DFT results

## a-SiO2 (4.1 OH/nm²), band of the antisymmetric Si-O stretch of O bonded to two Si (mixed with the Si-O stretch of OH bonded to Si; the lower in wavenumber of 2 such; one mode per cell) at the reacting site after the step O-H* + O-SiMe2(NMe2)* → (O)2SiMe2* + HNMe2 (earlier: SiMe2(NMe2)2 binds at O-H and loses NMe2 as HNMe2), lateral cell size 1.5 nm²
PBEsol results
remark: not checked against measurements; one small patch, and a learned potential made the glass; the product may have lower forms
out-of-plane IR intensity per cell: 8.2 km/mol

## RhAl [Pm-3m, no. 221], unsupported (110) film with a thickness of 0.21 nm, made, thickness of 1 atomic plane
RPBE on rescaled r2SCAN geometries results
largest local magnetic moment on any atom: 0.47 μ_B
lowest site magnetic moment (largest moment taken as positive): -0.01 μ_B
summed site magnetic moments Σm_i per 2-atom cell: 0.46 μ_B

## the gas-phase dissociative ionization e⁻ + WCl5(PMe3) → WCl4(PMe3) + Cl⁺ + 2 e⁻
B2GP-PLYP-D3(BJ)//ωB97X-D3(BJ) results
remark: not checked against measurements
thermodynamic threshold energy at 0 K: 15.69 eV

## unimolecular decomposition of SiHF2Cl(g) to SiF2Cl(g) and H(g)
r2SCAN-D4//ωB97X-D3(BJ) results
remark: not checked against measurements
0 K bond dissociation energy: 3.91 eV

## reaction Ru(cymene)(chd)* + O* → Ru(cymene)* + cyclo[CH(O)CH2CH2CHCHCH]* on Ru(10-15), chd: 1,3-cyclohexadiene, cymene: p-cymene
r2SCAN+rVV10//rev-vdW-DF2 results
remark: this method puts whole depositions too far uphill
reaction energy relative to isolated adsorbed species, without coadsorbate interactions: 0.50 eV

## one Sb atom on free-standing monolayer 1H-WSe2 with two neighbouring Se vacancies in the upper face
rev-vdW-DF2 on r2SCAN+rVV10 geometries results
remark: the same calculation in r2SCAN+rVV10 missed its lab check
binding energy at the global-minimum site with respect to the free atom, positive if bound: 3.44 eV
transition-state energy relative to the isolated atom, for passage through the sheet: 2.18 eV
most favorable site energy, adatom on the perfect sheet as reference: -3.15 eV
energy at the through-sheet saddle point with respect to an adatom on the defect-free sheet: 2.48 eV

## a-InGaZnO (In:Ga:Zn = 1:4:1), O atom (bonded to 1 In, 1 Ga and 1 Zn; 2.90 Å from the defect) at an O vacancy holding one H (charge +1; as H on metal; the missing O was bonded to 3 Ga; nearest metals Ga at 1.8 Å, Ga at 2.3 Å, Ga at 2.8 Å, Ga at 3.0 Å and Ga at 3.1 Å)
r²SCAN results
remark: not checked against measurements; a learned potential made the glass; without the cell's charged background, about 0.2 eV higher per unit of positive charge; with the core hole its sign may differ
O 1s XPS binding energy shift (initial-state approximation) referenced to the mean of all O sites in the defect-free film: -0.23 eV
initial-state chemical shift of the O 1s XPS binding energy from the same atom's defect-free value: 0.08 eV

## InGaZnO4 [P2/m], Al on Ga's site next to interstitial O, with its cations ordered, in its lowest form at each charge
HSE06 results
remark: not checked against measurements
charge-state transition level (+2/+1) referenced to the VBM: 0.39 eV
pressure coefficient of the (+2/+1) charge transition level with respect to the valence band edge: -16 meV/GPa
pressure coefficient of the energy separation from the (+2/+1) level up to the CBM: 39 meV/GPa

## alpha-GaN, (Si_Ga + V_N) complex, total spin moment of 0 μB in the +2 charge state and 1 μB in the +1 charge state
HSE06 + one-dimensional multiphonon theory results
remark: the pair isn't bound at some charges; such values missed their lab check badly, and real capture can be far faster
direct non-radiative multiphonon capture cross-section for electrons at room temperature, defect initially in charge state +2: 2.8e-14 cm²
direct non-radiative multiphonon capture cross-section for electrons at 150 K, defect initially in charge state +2: 4.6e-14 cm²
direct non-radiative multiphonon capture cross-section for electrons at 450 K, defect initially in charge state +2: 2.1e-14 cm²
direct multiphonon electron capture coefficient at room temperature for the defect in charge state +2: 7.4e-07 cm³/s
E_a of the electron capture cross section around 300 K, defect initially in charge state +2: -0.02 eV

## 4H-SiC [P63mc, no. 186], B_i, 4H polytype, charge +2, spin 1/2, about C3v symmetry, nucleus: C with 4 Si at 1.87 to 1.90 Å, 4.49 Å from the atom with the most spin, mean of 3 alike
HSE06 results
A_iso(¹³C): 10.4 MHz
¹³C anisotropic hyperfine parameter b (A∥ = a + 2b): 1.01 MHz
spin density integrated over the atom's Voronoi cell: 0.011 electrons
N_s↑ − N_s↓ in the atom's PAW sphere: 0.002 electrons
p-orbital spin population in the atom's PAW sphere: 0.005 electrons

## β-Si3N4 [P63/m], interstitial O, neutral, 1e20 defects/cm³
PBEsol (partly with r2SCAN force constants) + T-matrix and Boltzmann transport results
remark: the same calculation in r2SCAN missed its lab check; this method makes the pure crystal's conductivity far too high
300 K lattice thermal conductivity k_⊥c: 81.1 W/m·K
κ_L ∥ c at room temperature: 163 W/m·K

## CH3I(ads) → CH3(ads) + I(ads) on Al-terminated Al3Ti(110)
harmonic transition-state theory on RPBE//rev-vdW-DF2 results
log10 of the forward rate constant in s⁻¹ at 200 °C: 5.4
log10 of the forward rate constant in s⁻¹ at 300 °C: 6.6
log10 of the forward rate constant in s⁻¹ at 400 °C: 7.5
log10 of the reverse rate constant in s⁻¹ at 300 °C, per site at unit coverages: -4.6
log10 of the probability of reaction per surface impingement from the gas at 300 °C: -8.5

## initially clean Ni(111) after adsorption of 14.4 H atoms per nm², reaction H(g) → H(surface), lateral cell area of 0.62 nm²
RPBE//r2SCAN+rVV10 results
remark: r2SCAN+rVV10 missed its lab check; its electronic state is in doubt
mean ΔE_rxn from zero up to this coverage: -2.62 eV

## polar orthorhombic (Pca2_1) HfO2, Si on 6.25% of cation sites, uncompensated O vacancies on 1.56% of O sites, σ = 0, single SQS configuration, Hf30Si2O63
r2SCAN+rVV10 results
remark: not checked against measurements
VRH bulk modulus: 204 GPa
Hill average of the shear modulus, μ_H: 99 GPa

## Ir [Fm-3m, no. 225], N-O pair, with N interstitial and O substituting off-center for Ir,, supercell: 108 sites, separation: 5.10 Å, shared host neighbors: none, Ir neighbors: 4 for N, 3 for O
r²SCAN results
remark: not checked against measurements; may include binding to the vacancy beside O; the interaction reaches far, so further shells and periodic images may matter
binding energy of the complex (positive if association is favoured): 0.240 eV

## 2×1 reconstruction of the clean Si(001) surface, reaction SiH3CH3(g) → SiH2CH3* + H* (dissociative adsorption; SiH2CH3 goes to the Ge atom and H to the Si atom) at the two atoms of one dimer (bare Si and bare Ge), 2.36 nm² slab cell
transition-state theory on HSE06-D3(BJ)//r2SCAN+rVV10 results
remark: r2SCAN+rVV10 missed its lab check on barriers
log10 of the rate constant in s⁻¹ from the adsorbed state at 800 °C: 10.2
log10 of the rate constant in s⁻¹ from the adsorbed state at 1000 °C: 10.5

## bare α-Al2O3(0001), ordered monolayer of the sulfonic acid C6H6O3S (R-SO3H → RSO3* + H*, R = phenyl, H* on a surface anion), 5.11 molecules per nm², 2 per cell
r2SCAN+rVV10 on rev-vdW-DF2 geometries results
remark: this kind of calculation missed its lab check; such changes were mostly too negative; includes a rearrangement of the surface
ΔWF upon coating (vacuum-level offset, band bending not included): -2.90 eV

## an extra Fe atom in amorphous SiO2, charge +3, Fermi level at mid-gap, mean over cells' lowest sites
r2SCAN+rVV10 on r2SCAN geometries results
remark: not checked against measurements; a learned potential made the glass
E_sol (ref. bulk Fe): 7.41 eV
insertion energy relative to an isolated Fe atom: 2.53 eV

## e + CF3CHO → H + CF3CO+ + 2e (dissociative ionization, gas phase), parent molecule: trifluoroacetaldehyde
r2SCAN-D4//ωB97X-D3(BJ) results
thermodynamic threshold energy at 0 K: 12.47 eV

## pristine TiN(100) against an amorphous SiO2 surface carrying 4.1 OH groups per nm², initial uptake of (1-ethyl-1,4-cyclohexadiene)(ethylbenzene)ruthenium after the inhibitor ethanol (100 Pa; a layer with a one-molecule gap in each cell wherever it stays), at 10 Pa precursor
transition-state theory on optB88-vdW//r2SCAN+rVV10 (no better than guessing on published processes) results
remark: r2SCAN+rVV10 missed its lab check on sticking probabilities; first steps on ideal surfaces, not a film's selectivity; one patch of a glass that a learned potential made; the limits are for a further step that takes 1 s or no time; the reference surface relaxed to a lower form; the slab has a lower form; this approach missed its lab check on selectivity; uptake on SiO2 is rough; uptake on TiN(100) may be too low
lower limit of log10 of the uptake rate on TiN(100) over that on SiO2 at 250 °C: -36.1
lower limit of log10 of the uptake rate on TiN(100) over that on SiO2 at 350 °C: -31.1
log10(r_TiN(100)/r_SiO2) upper bound (250 °C): -31.6
log10(r_TiN(100)/r_SiO2) upper bound (350 °C): -25.3

## In2O3 (cubic, Ia-3) with a substitutional Ti content of 9.5×10²⁰/cm³ (3.12% of In lattice sites), neutral dopant in a periodic supercell, site coordinated by 6 O, undoped r2SCAN lattice parameters, site symmetry 2, without SOC
HSE06 on r2SCAN geometries results
remark: this method missed its lab check; another form is close in energy, and other methods may prefer it
Burstein–Moss shift ΔE_BM (undoped host, rigid bands, same electron concentration): 1.213 eV
Drude effective mass of the dopant-free host with as many conduction electrons, modelled with rigid bands: 0.375 m_e
unscreened intraband plasma energy ħω_p of the dopant-free host with the Fermi level rigidly shifted to the same electron density: 1.87 eV

## gas-phase reaction SiH3OCH(CH2N(CH3)2)(CH3) → SiHOCH(CH2N(CH3)2)(CH3) + H2
transition-state theory on PBE0-D3(BJ) with Lindemann falloff results
remark: the same calculation in ωB97M-V missed its lab check on main-group rates
log10 of the first-order rate constant in s⁻¹ at 300 °C under 100 Pa of N2: -9.1

## yttrium-doped HfO2, monoclinic P21/c polymorph, 6.25% cation-site substitution, 1.56% of O sites vacant as compensation, epitaxial constraint: polar phase (111), biaxial strain +2%, orientation of lowest energy for this phase, 1 SQS, Hf30Y2O63
PBEsol results
remark: not checked against measurements
pseudocubic lattice parameter, shortest axis: 4.951 angstrom
middle pseudocubic lattice parameter: 5.114 angstrom
longest pseudocubic axis: 5.313 angstrom

## hydrogen interstitial (H_i) in a-In-Ga-Zn-O with In:Ga:Zn = 2:1:1, sample #5, 171 atoms
HISS results
remark: a learned potential made the glass; not checked against measurements
E_c − E(+1/-1) between the ground-state sites of the two charge states (q = -1: hydride only): -0.71 eV
defect level +1/-1 below E_C (positive = below the CBM), with each charge state at its minimum-energy site: -0.49 eV